{"formula": "RbC8", "sg": "Fddd", "case": "(001) surface", "xc": "DFT-r2SCAN", "surface energy [J/m²]": 0.19}
{"formula": "Mg2GaPN4", "sg": "I-4", "xc": "DFT-HSE06", "net moment [μB per atom]": 0.00}
{"formula": "Ag6SiO4(SO4)", "sg": "I41/amd", "case": "Co on the Si site (Co_Si)", "xc": "the study of a defect (r²SCAN, against HSE06's band edges)", "defect's formation energy in mid-gap, under the growth that favours it [eV]": 1.24, "defect's formation energy in mid-gap on its cheapest site, under the growth that favours it [eV]": 1.24}
{"formula": "Mg2Cu", "sg": "Fddd", "case": "(130) surface", "xc": "DFT-r2SCAN", "surface energy [J/m²]": 1.11}
{"formula": "PbZrO4", "sg": "I41/a", "xc": "r²SCAN+rVV10", "shear modulus [GPa]": 45, "Young's modulus [GPa]": 125}
{"formula": "Ni3Sb", "sg": "Pmmn", "xc": "DFT-r2SCAN", "net moment [μB per atom]": 0.00}
{"formula": "BaSiN2(010) slab", "sg": "Cmce", "xc": "G0W0@r²SCAN, with the vacuum from r²SCAN", "electron affinity by G0W0 [eV]": -1.99, "ionisation energy by G0W0 at the most stable face [eV]": 2.62}
{"formula": "Mg2ZrO4", "sg": "Imma", "xc": "a fit to the RPA's screening (on r²SCAN's bands)", "inverse range of the screening [Å⁻¹]": 1.39}
{"formula": "Ba2Rh2Sn(110) slab", "sg": "C2/c", "xc": "DFT-r2SCAN", "surface energy [J/m²]": 0.65}
{"formula": "zirconium orthosilicate", "sg": "I41/amd", "xc": "DFT-r2SCAN", "net moment [μB per atom]": 0.00}
{"formula": "Ti3NiSi3(20-1) slab", "sg": "C2/m", "case": "no spin", "xc": "DFT-r2SCAN", "surface energy [J/m²]": 1.97}
{"formula": "CuAgAu2(101) slab", "sg": "P4/mmm", "xc": "DFT (LDA)", "work function [eV]": 5.13}
{"formula": "Mg16TiAl12", "sg": "I-43m", "case": "element: Ti", "xc": "r²SCAN, harmonic", "root-mean-square displacement of Ti along one axis at 298 K by r2SCAN [Å]": 0.135}
{"formula": "La3ZnSi3", "sg": "Cmcm", "xc": "DFT-r2SCAN", "computed band gap [eV]": 0.00}
{"formula": "stibnite antimony(III) sulfide(100) slab", "sg": "Pnma", "xc": "r²SCAN+rVV10", "semilocal electron affinity [eV]": 4.13, "semilocal ionisation energy [eV]": 5.60}
{"formula": "Sc3SnO(201) slab", "sg": "P4/mbm", "xc": "DFT-r2SCAN", "surface energy [J/m²]": 1.11}
{"formula": "Bi12In3CrO28(101) slab", "sg": "P1", "xc": "DFT-r2SCAN", "surface energy [J/m²]": 0.49}
{"formula": "Zn2NCl", "sg": "Pna21", "xc": "DFT-r2SCAN", "density [g/cm³]": 4.42, "energy above competing phases [meV/atom]": -106, "cohesive energy [eV/atom]": 2.88}
{"formula": "Zr2Pd", "sg": "I4/mcm", "xc": "r²SCAN+rVV10", "density [g/cm³]": 8.01, "energy above competing phases [meV/atom]": 14, "cohesive energy [eV/atom]": 5.94, "states at Fermi level [per eV per atom]": 1.03, "lab value": "Zr2Pd (amorphous): density = 7.85 g/cm³ (melt-spun metallic glass, nominal composition)"}
{"formula": "RbMo3Se3(31-40) slab", "sg": "P63/m", "xc": "DFT-r2SCAN", "work function [eV]": 3.38}
{"formula": "BGO (BGO)", "case": "(110) facet", "xc": "r²SCAN+rVV10", "semilocal electron affinity [eV]": 2.66, "semilocal ionisation energy [eV]": 6.82}
{"formula": "LiCu15Zn8Ge8S32(101) slab", "sg": "P-4", "xc": "DFT-r2SCAN", "surface energy [J/m²]": 0.57}
{"formula": "ordered CdSe0.75S0.25", "sg": "Pmm2", "xc": "r²SCAN+rVV10", "shear modulus [GPa]": 15, "Young's modulus [GPa]": 41}
{"formula": "Sc11Ni4Cu9", "sg": "Cmmm", "xc": "r²SCAN+rVV10", "elongation of the equilibrium shape": 1.01, "flatness of the equilibrium shape": 1.001, "share of the equilibrium shape on its main form of face [%]": 18, "mean surface energy of the equilibrium shape [J/m²]": 1.66, "formation energy of a 5 nm particle [eV per atom]": -0.075, "sphericity of the equilibrium shape": 0.95}
{"formula": "ScRhSi", "sg": "Pnma", "case": "(102) surface", "xc": "DFT-r2SCAN", "surface energy [J/m²]": 1.88}
{"formula": "Bi2Si3O9", "sg": "P63/m", "xc": "r²SCAN's bands and phonons, by Fröhlich's formula", "Fröhlich coupling α of the more strongly coupled carrier, with r2SCAN's phonons": 4.1}
{"formula": "Sr2TiPt7As3", "sg": "I-4m2", "xc": "DFT-r2SCAN", "bulk modulus [GPa]": 136}
{"formula": "Ag5Ga", "sg": "P-62m", "xc": "r²SCAN+rVV10", "volume [Å³ per atom]": 16.7}
{"formula": "ordered BeGe0.875Si0.125As0.5P1.5", "sg": "P1", "xc": "r²SCANh", "computed band gap [eV]": 1.53}
{"formula": "AgGa7Al8Sb16", "sg": "P1", "xc": "HSEsol", "computed band gap [eV]": 0.00}
{"formula": "MgSiAsP", "sg": "I212121", "case": "C in an interstitial position (C_i)", "xc": "r²SCAN, against HSE06's band edges", "defect's donor level, below the conduction-band bottom [eV]": 1.09, "defect's acceptor level, above the valence-band top [eV]": 1.80, "defect's deepest level, from the nearer band edge [eV]": 0.80}
{"formula": "Pd5B2", "sg": "C2/c", "case": "(100) surface", "xc": "DFT-r2SCAN", "remark": "on (100), with the saddle 0.71 eV below the gas", "barrier to splitting gaseous H2S in r2SCAN [eV]": 0.00}